Calculated properties

At the DFT-r2SCAN level, In₂Al₆As₆BiSb (space group #8) shows a theoretical band gap of 0.47 eV. According to DFT-HSE06, LiCa₂AgCl₆ (space group #146) (P = 1 GPa) has a theoretical band gap of 5.33 eV.